optB88-vdW//r2SCAN+rVV10 predicts that the reaction BuSH → SH* + C4H9* (BuSH = butanethiol) on pristine Cu(111) (0.88 nm² cell) (remark: not checked against measurements) has a reaction energy with the products still adsorbed and the surface annealed, referenced to the separated reactants of -0.78 eV.
HISS gives one F atom replacing one O atom in a-InGaZnO4 cooled at a rate of 3 K ps⁻¹ (Fermi level at the conduction band minimum, against ½F2 and ½O2) (remark: a learned potential made the glass; not checked against measurements; some sites trap no further electrons) a SD of E_form over sites (charge state +1) of 0.42 eV.
B2GP-PLYP-D3(BJ)//ωB97X-D3(BJ) predicts that gaseous RhF(OH) (name: fluoro(hydroxo)rhodium) (remark: not checked against measurements; spin-contaminated) has a vertical IP of 10.54 eV.
PBEsol on r2SCAN geometries predicts that an excess Cu atom in BPSG with B:P:Si = 3:2:14 (mean over cells' lowest sites) (remark: not checked against measurements; the glass is a bond-switching model) has a (+1/-1) CTL above the VBM of 3.47 eV.
LDA predicts that a vdW heterobilayer (top layer SnSe2, bottom layer ZrSe2, 0° twist, AbC BcA stacking) (sites lettered from the bottom, anions in capitals, strained to a common lattice) (remark: not checked against measurements) has a calculated bandgap of 0.22 eV.
HSE06 gives a C dangling bond (backed by three Si, a C adatom over a second-layer C) with added H near the interface of SiO2 on the polar faces of 4H-SiC (0.4 Å into the amorphous SiO2 from interface 1, the Si face, (0001), of 4H-SiC against SiO2) (remark: one site in one model) a net spin moment of the cell at charge +1 of 1 Bohr magnetons and a largest atomic Hirshfeld spin population, on C, charge state +1 of 0.30 Bohr magnetons.
HSE06 on r2SCAN+rVV10 geometries gives HfO2 with the monoclinic P21/c structure, Al acceptors on 12.5% of the cation sublattice, O-site vacancies (3.12%) providing charge compensation (stress-free, one quasi-random Hf28Al4O62 cell) (remark: not checked against measurements; a more distorted form of the stress-free polar phase is lower) a highest occupied level relative to that of the polar Pca2_1 phase, aligned at the anions of 0.03 eV and an E_CBM − E_CBM(polar Pca21 phase), aligned at the anions of 0.07 eV.
RPBE//rev-vdW-DF2 predicts that the reaction IrO(acac)* → Ir(acac)* + O* on Ir(211) (acac: acetylacetonate) (remark: the barrier may be too low, as DFT didn't follow the whole path) has a forward activation barrier from the adsorbed reactant of 0.57 eV.
r2SCAN+rVV10 predicts that atomic F adsorbed on fluorinated monoclinic HfO2(-111), with 18.3 F per nm² (coverage 0.76 per nm²) (remark: the surface is metastable, as it has a lower form; a bond of the surface opens) has a surface preparation energy (distortion to the adsorption geometry) of 3.80 eV, an adsorbate-slab interaction energy, excluding deformation energies of -5.85 eV, a nonlocal vdW term of the adsorption energy of 0.10 eV, a ZPE change on adsorption of 0.06 eV and a highest normal-mode wavenumber of the adsorbate in the harmonic approximation of 439 1/cm.
r2SCAN-D4//PBE0-D3(BJ) gives the gas-phase reaction SbI3 + NH3 → SbI2(NH2) + HI (remark: not checked against measurements) a 298 K reaction enthalpy of 90.7 kJ mol⁻¹.
PW6B95-D3(BJ)//ωB97X-D3(BJ) predicts that the gas-phase oxidative addition Ir(acac)(CO) + CH3OH → IrH(CH3O)(acac)(CO) (acac: acetylacetonate) (remark: the same calculation in ωB97M-V missed its lab check on activation energies) has an activation enthalpy ΔH‡ at 298 K for the singlet pathway from isolated reactants of -45.9 kJ mol⁻¹.
r2SCAN+rVV10//rev-vdW-DF2 gives the reaction Ru(C6H6)(chd)* → Ru(chd)* + C6H6* on Ru(0001) (chd: 1,3-cyclohexadiene) (remark: this method puts whole depositions too far uphill) a reaction energy at infinite separation of the adsorbed species of -2.71 eV.
r2SCAN+rVV10 gives AlCl3 on the (101) surface of α-cristobalite SiO2 carrying 4.9 F atoms per nm² (coverage 0.61 per nm², intact) (remark: not checked against measurements) a ΔE_ads relative to ½ Al2Cl6(g) of -0.01 eV.
ωB97M-V//ωB97X-D3(BJ) gives the electron-induced loss of a singly charged chlorine cation from gas-phase SnOCl2 leaving neutral SnOCl and 2 free electrons (remark: not checked against measurements) a reaction threshold energy from thermochemistry at 0 K of 15.71 eV.
r2SCAN + T-matrix and Boltzmann transport predicts that a fluorine-for-nitrogen substitution in alpha-gallium nitride (charge +2, no free-carrier scattering, averaged over directions) (remark: this method missed its lab check on dopants that give free carriers; the defect's scattering is probably a little low) has a critical defect density n_c for a 10% loss of lattice thermal conductivity (LTC) at room temperature of 5.3e+18 cm^-3 and a critical defect density n_c for a 50% loss of lattice thermal conductivity (LTC) at room temperature of 9.3e+19 cm^-3.
HSE06 on r2SCAN geometries gives the I3 (T2) stacking fault on (0001) in ZnO [P63mc] (remark: not checked against measurements) a planar fault energy of 81.7 mJ/m².